Computed values

Ziman's formula (on r²SCAN's electron-phonon coupling, with PBEsol's spin-orbit correction) predicts that AlTa₂HfC₂ (P6₃/mmc, No. 194) has a temperature coefficient of the phonon-limited resistivity at 300 K (r2SCAN, with any spin-orbit correction) of 0.460 % per K.

Ziman's formula (on r²SCAN's electron-phonon coupling, with PBEsol's spin-orbit correction) predicts that Pt₇Mg (Fm-3m, No. 225) has a temperature coefficient of the phonon-limited resistivity at 300 K (r2SCAN, with any spin-orbit correction) of 0.347 % per K.

Ziman's formula (on r²SCAN's electron-phonon coupling, with PBEsol's spin-orbit correction) predicts that MnP-type ZrTe has a temperature coefficient of the phonon-limited resistivity at 300 K (r2SCAN, with any spin-orbit correction) of 0.356 % per K.